First-principles data

At the PBEsol0 level, cubic SrTiO$_3$ in Pm-3m shows a calculated E$_g$ of 4.0 eV. As measured, it has a band gap of 3.2 eV (cubic perovskite).